Calculated properties

| Formula | Symmetry | Case | Theory | Remark | Result |
|---|---|---|---|---|---|
| FeCo$_2$Ni | R3m | - | PET-OMat-S (machine-learned potential) | - | shear modulus (Hill average) 73.80 GPa; Young's modulus (Hill average) 193.6 GPa; elastic constant C11 303.8 GPa; elastic constant C12 127.8 GPa; elastic constant C13 81.83 GPa; elastic constant C33 348.9 GPa |
| V$_2$W | Fd$\bar{3}$m | - | GGA-PBEsol | - | density of states within about 0.4 eV of the Fermi level 0.667 states/eV per atom; shear modulus (Hill average) 100.0 GPa; Young's modulus (Hill average) 264.9 GPa; elastic constant C11 393.8 GPa; elastic constant C12 180.2 GPa; elastic constant C44 95.74 GPa |
| Mo$_2$Ru$_3$Co$_2$ | P3m1 | substitutional tungsten on the molybdenum site (site 2 of 4), dopant: W, 25% | GGA-PBEsol | - | density of states within about 0.4 eV of the Fermi level 1.053 states/eV per atom; spin polarisation near the Fermi level -7.14 %; largest spin moment on one atom 1.564 μB |
| TaNbW$_4$Mo$_{10}$ | P4/mmm | - | TM | - | formation energy -0.1 eV per atom |
| NiCu | I4$_1$/amd | - | AM05 | - | density of states within about 0.2 eV of the Fermi level 1.472 states/eV per atom; mean Fermi velocity 1.551 10⁵ m/s |
| Ni$_7$Ge$_4$ | P$\bar{6}$m2 | neutral antisite nickel on the germanium sublattice (10-fold site), 33-site supercell | GGA-PBEsol | - | density of states within about 0.4 eV of the Fermi level 0.619 states/eV per atom |
| CoSi(100) | Pnma | 7.9-Å-thick slab | rMS-RPBEl | doubtful: it includes the strain energy of another functional's geometry | surface energy 2.8 J/m² |
| HfZrCoSi$_2$ | C2/m | neutral antisite cobalt on the hafnium sublattice, 30-site supercell | GGA-PBEsol | - | density of states within about 0.4 eV of the Fermi level 0.644 states/eV per atom; spin polarisation near the Fermi level -5.98 %; net spin moment of the cell 1.027 μB; largest spin moment on one atom 0.996 μB |
| CdHg$_4$SSe$_4$(010) | Imm2 | 6.5-Å-thick slab | LDA | - | ionization potential 5.4 eV |
| InRhF$_6$ | R$\bar{3}$ | substitutional ruthenium on the rhodium site, site fraction 1/4 | mTASK | - | net spin moment of the cell 1 μB; largest spin moment on one atom 0.931 μB |
| ScRhAu2 | I-4m2 | Pd substituting for Au (site 2 of 2), 1 in 16 | rev-vdW-DF2 | - | density of states within about 0.4 eV of the Fermi level 0.552 states/eV per atom |
| CaIrO$_3$ | Cmcm | substitutional sulfur on the oxygen site (4-fold site), site fraction 1/18 | HSE | - | substitution energy 3.0 eV |
| RuIrO$_4$(110) | I4$_1$md | 8.9-Å-thick slab | HSE | doubtful: it includes the strain energy of another functional's geometry | surface energy 2.2 J/m² |
| MgCuVO4 | Cmcm | Ti substituting for V, 1 in 6 | HSE | - | calculated widest gap near the Fermi level 1.760 eV; calculated gap between filled and empty levels 0.077 eV; net spin moment of the cell 1 μB; largest spin moment on one atom 0.399 μB |
| BaTiV$_2$O$_8$(110) | C2/m | 4.7-Å-thick slab | GGA-PBEsol | - | electron affinity 5.0 eV |
| La$_5$Ir$_2$Sb | Fmmm | neutral antimony vacancy, 32-atom supercell, elemental reference states | GGA-PBEsol | - | formation energy 3.4 eV |